Ge40Se46S14 glass (at.%) | r2SCAN with HSE06's shift (remark: a learned potential made the glass) | refractive index at 1550 nm 2.707
Ge21Te36Se43 glass (at.%) | r2SCAN with HSE06's shift (remark: a learned potential made the glass) | refractive index at 1550 nm 3.019
amorphous Ge41Si27Te32 | r2SCAN with HSE06's shift (remark: a learned potential made the glass) | refractive index at 1550 nm 4.450
Ge20Sb20Te38S22 glass (at.%) | r2SCAN with HSE06's shift (remark: a learned potential made the glass) | refractive index at 1550 nm 3.762
amorphous As30Ge27Se43 | r2SCAN with HSE06's shift (remark: a learned potential made the glass) | refractive index at 1550 nm 3.074
Ge9Sb32Se28S31 glass (at.%) | r2SCAN with HSE06's shift (remark: a learned potential made the glass) | refractive index at 1550 nm 2.853
amorphous Ge17Si14Se57Te12 | r2SCAN with HSE06's shift (remark: a learned potential made the glass) | refractive index at 1550 nm 2.519
amorphous Ge18Ga16Te35S31 | r2SCAN with HSE06's shift (remark: a learned potential made the glass) | refractive index at 1550 nm 3.301
Sb56Te31Se13 glass (at.%) | r2SCAN with HSE06's shift (remark: a learned potential made the glass) | refractive index at 1550 nm 5.265
amorphous Ge31As26P12Se31 | r2SCAN with HSE06's shift (remark: a learned potential made the glass) | refractive index at 1550 nm 3.697
Ge26Sb36Te38 glass (at.%) | r2SCAN with HSE06's shift (remark: a learned potential made the glass) | refractive index at 1550 nm 5.193
Ge20Te52S28 glass (at.%) | r2SCAN with HSE06's shift (remark: a learned potential made the glass) | refractive index at 1550 nm 3.545
Sn6Ge21Te38Se35 glass (at.%) | r2SCAN with HSE06's shift (remark: a learned potential made the glass) | refractive index at 1550 nm 3.522
amorphous Si40Se52S8 | r2SCAN with HSE06's shift (remark: a learned potential made the glass) | refractive index at 1550 nm 2.237
Ge15As17Sb5Te63 glass (at.%) | r2SCAN with HSE06's shift (remark: a learned potential made the glass) | refractive index at 1550 nm 4.368
amorphous Ge47Sb9Te29Se15 | r2SCAN with HSE06's shift (remark: a learned potential made the glass) | refractive index at 1550 nm 4.730
Ga19Si12Te69 glass (at.%) | r2SCAN with HSE06's shift (remark: a learned potential made the glass) | refractive index at 1550 nm 3.528
As10Sb30Te42Se18 glass (at.%) | r2SCAN with HSE06's shift (remark: a learned potential made the glass) | refractive index at 1550 nm 4.587
Ge15Se27S58 glass (at.%) | r2SCAN with HSE06's shift (remark: a learned potential made the glass) | refractive index at 1550 nm 2.208
As40Ge20Se40 glass | r2SCAN with HSE06's shift (remark: a learned potential made the glass) | refractive index at 1550 nm 3.084
Ge22As7Te71 glass (at.%) | r2SCAN with HSE06's shift (remark: a learned potential made the glass) | refractive index at 1550 nm 4.297
Ga18Ge21Te61 glass (at.%) | r2SCAN with HSE06's shift (remark: a learned potential made the glass) | refractive index at 1550 nm 3.902
As35Se65 glass (at.%) | r2SCAN with HSE06's shift (remark: a learned potential made the glass) | refractive index at 1550 nm 2.835
Ge19Te74S7 glass (at.%) | r2SCAN with HSE06's shift (remark: a learned potential made the glass) | refractive index at 1550 nm 4.154
amorphous As10Sb10Te58Se22 | r2SCAN with HSE06's shift (remark: a learned potential made the glass) | refractive index at 1550 nm 4.462
Ag20As33Se47 glass (at.%) | r2SCAN with HSE06's shift (remark: a learned potential made the glass) | refractive index at 1550 nm 3.717
amorphous As5Te90S5 | r2SCAN with HSE06's shift (remark: a learned potential made the glass) | refractive index at 1550 nm 4.792
amorphous Ge39Te50Se11 | r2SCAN with HSE06's shift (remark: a learned potential made the glass) | refractive index at 1550 nm 4.200
Ge20In20Te60 glass | r2SCAN with HSE06's shift (remark: a learned potential made the glass) | refractive index at 1550 nm 4.115
Ge37As29Se34 glass (at.%) | r2SCAN with HSE06's shift (remark: a learned potential made the glass) | refractive index at 1550 nm 3.866
In12Ge43Te22Se23 glass (at.%) | r2SCAN with HSE06's shift (remark: a learned potential made the glass) | refractive index at 1550 nm 4.419
As23Se37S40 glass (at.%) | r2SCAN with HSE06's shift (remark: a learned potential made the glass) | refractive index at 1550 nm 2.512